First-principles data

| Compound | Symmetry | Case | Method | Remark | Result |
|---|---|---|---|---|---|
| thermal ALD of CoSi2 on Si-terminated CoSi2(111) from Co(iPr-amd)2, then SiHCl3, then H2 | - | doses: 10 Pa for 2 s then 100 Pa for 10 s then 100 Pa for 10 s, with 5 s purges, iPr-amd: N,N'-diisopropylacetamidinate | a mean-field microkinetic model on optB88-vdW//rev-vdW-DF2 (worse than guessing on published processes) | this model missed its lab check; growth from the precursor alone may be false; the precursor already loosens a ligand as it lands; the model has no sink for the precursor's carbon, so any that stays limits growth; saturation is unsure, as dense layers rebuild the surface; unlimited, CVD-like growth from an endless supply of gas, off the film's composition, with solid C favoured | net growth per cycle of cobalt at a deposition temperature of 300 °C 2.7 atoms/nm²; net growth per cycle of silicon at a deposition temperature of 300 °C 2.7 atoms/nm² |
| 4H-SiC | - | Pd on the Si site (Pd(Si)), on the 2b site with 4 C neighbours at a mean 1.89 Å, with the pure elements as reservoirs | HSE | a hybrid suits this metal reservoir poorly; not checked against measurements | defect formation energy with EF halfway between the VBM and CBM 5.60 eV; stable charge state q at midgap EF -1 e; formation energy E_f of the defect with charge +2 for a Fermi level at the top of the valence band 4.37 eV; formation energy E_f of the defect with charge +1 for a Fermi level at the top of the valence band 4.75 eV; formation energy E_f of the defect with charge 0 for a Fermi level at the top of the valence band 5.69 eV; formation energy E_f of the defect with charge -1 for a Fermi level at the top of the valence band 7.17 eV |
| densified a-SiO2 | - | reaction Si-O + H2O → Si-OH + H-O of one molecule with one Si-O bond, at one 1.63 Å bond picked as typical, with the attacked Si bonded to 4 O, and the leaving O to 2 Si at an angle of 131° to the bond, with the molecule beside it, before it reacts | r²SCAN+rVV10 | the glass is a bond-switching model; other bonds change too | Si–O distance for the scissile bond (attacked to departing atom) 1.65 Å; interatomic distance from the attacked Si center to the O of the reacting molecule 3.14 Å; interatomic distance between the reacting molecule's O and the migrating H 0.99 Å; separation between the departing oxygen and the hydrogen being transferred 3.41 Å |
| non-crystalline InGaZnO4 formed by cooling at 3 kelvin per picosecond | - | O atom (bonded to 2 Ga and 1 Zn; to 1 In, 2 Ga and 1 Zn without the defect; 2.56 Å from the defect) at an O vacancy (charge +2; the missing O was bonded to 1 Ga and 2 Zn; nearest metals Ga at 2.0 Å, Zn at 2.1 Å, Zn at 2.7 Å, Ga at 3.1 Å and Ga at 3.1 Å) | r²SCAN | such values missed their lab check; a learned potential made the glass; the structure isn't a minimum in HSE06; includes a lasting rearrangement of the glass | ¹⁷O quadrupole coupling constant (C_Q) 6.09 MHz; asymmetry parameter of the nuclear quadrupole interaction 0.37 |
| CCHC(C)CHCHCC* dissociation into CCHCHC(C)CHC* and C* on Ru(0001) | - | - | harmonic transition-state theory on rev-vdW-DF2 | this method missed its lab check on barriers | log10 of the forward rate coefficient in s⁻¹ at 200 °C 3.0; log10 of the forward rate coefficient in s⁻¹ at 300 °C 4.8; log10 of the forward rate coefficient in s⁻¹ at 400 °C 6.1; log10 of the backward rate constant in site⁻¹ s⁻¹ at 300 °C and unit coverages -0.5 |
| 0.5 ML O(3-fold hollow)/Mo(110)-(2×1) | - | surface O atom (bonded to 3 Mo, and to Si of the adsorbate; 0.3 Å above the adsorbate-free surface's top heavy atom; one of 2 alike) beside reacted Si2Cl6 (split into Cl4Si2 (on O) and 2 × Cl (on Mo)), coverage 0.89 per nm² | r²SCAN ΔSCF on r²SCAN+rVV10 geometries | its lab check passed, but had no case like this; other products may be lower | Fermi-referenced O 1s XPS binding energy calibrated to a single measured peak 531.74 eV |
| GaN in the B4 (wurtzite) structure | - | (0001) film at -2% biaxial strain | r²SCAN | the same calculation in r2SCAN+rVV10 missed its lab check | εxx^∞ (x ⊥ c) 5.22; extraordinary component of the high-frequency dielectric tensor, E ∥ c 5.56 |
| zinc-blende AlAs | #216 | As-on-Al antisite (As(Al)), in its lowest form at each charge | HSE | not checked against measurements | thermodynamic transition level ε(+1/0) relative to the valence band maximum at a hydrostatic volumetric strain of -1.5% 1.134 eV; thermodynamic transition level ε(+1/0) relative to the valence band maximum at a hydrostatic volumetric strain of +1.5% 1.086 eV; Fermi level above EV at which the stable charge state changes between +1 and 0, with -2% biaxial strain in the (001) plane 1.061 eV; Fermi level above EV at which the stable charge state changes between +1 and 0, with +2% biaxial strain in the (001) plane 0.943 eV; thermodynamic transition level ε(+1/0) relative to the valence band maximum, uniaxial stress along [110] giving -1% strain 1.054 eV; thermodynamic transition level ε(+1/0) relative to the valence band maximum, uniaxial stress along [110] giving +1% strain 1.068 eV |
| perovskite-type SrTiO3/SrSnO3 superlattice with (111) interfaces | - | 2 and 2 cation planes in turn, stress-free, space group Pc | r²SCAN+rVV10 | not checked against measurements | computed bandgap energy 3.15 eV |
| isolated neutral Cu–Pt atom pair | - | lowest electronic state found, classical scattering by the repulsive part of the potential, by centre-of-mass energy | scalar-relativistic LDA | not checked against measurements | σm at 100 eV 4.31 Å²; σm at 300 eV 2.82 Å²; σm at 1000 eV 1.63 Å²; σm at 3000 eV 0.921 Å² |
| unsupported (011) thin film of polar orthorhombic HfO2 (space group Pmn21) with a thickness of 5 metal-atom layers | - | indexed on a 3.4 × 5.1 × 3.8 Å cell, with 2 H2O taken up on each face per 43 Å² cell, faces named by its polarization as cut | r²SCAN on r²SCAN+rVV10 geometries | not checked against measurements; the film left that phase as it relaxed, and what it became depends on the search; sensitive to the arrangement of H | ΔE_vac (P+ surface minus P− surface) 0.40 eV |
| Lu5Si3C | #193 | r2SCAN structure | PBEsol + Boltzmann transport with a constant relaxation time | the same calculation in r2SCAN missed its lab check on Hall coefficients for a constant mean free path; a component's sign depends on the scattering that is assumed; so anisotropic that a polycrystal's value can lie far from the mean | ordinary Hall coefficient for B ∥ a and ωcτ ≪ 1 at 295 K (RH < 0 for electrons) 5.46 ×10⁻¹⁰ m³/C; low-field ordinary Hall coefficient RH at 295 K for B ∥ c -9.11 ×10⁻¹⁰ m³/C; 295 K ordinary Hall coeff. (low field, avg. over directions, − for electrons, + for holes) 0.600 ×10⁻¹⁰ m³/C |